monoclinic HfO$_{2}$, Hf-site Nb next to an O self-interstitial, charge -2, spin 1/2, about C1 symmetry, nucleus: Hf with 7 O at 2.04 to 2.24 Å, 4.14 Å from the atom with the most spin by HSE06 hybrid DFT (remark: hardly checked against measurements for such a metal; the isotropic part lacks core polarization) => isotropic ¹⁷⁷Hf hyperfine coupling a 3.95 MHz, axial ¹⁷⁷Hf hyperfine coupling b (A∥ = a + 2b) 0.36 MHz
ordered Hf$_{0.5}$Zr$_{0.5}$O$_{2}$ (Pc, no. 7), Hf-site Al next to Zr-site Y, polar orthorhombic phase, Hf and Zr in alternate (001) planes, charge -1, spin 1/2, about C1 symmetry, nucleus: Hf with 7 O at 2.03 to 2.28 Å, 4.63 Å from the atom with the most spin by HSE06 hybrid DFT (remark: this charge is never the stable one; the isotropic part lacks core polarization) => isotropic ¹⁷⁷Hf hyperfine coupling a 3.19 MHz, axial ¹⁷⁷Hf hyperfine coupling b (A∥ = a + 2b) 0.70 MHz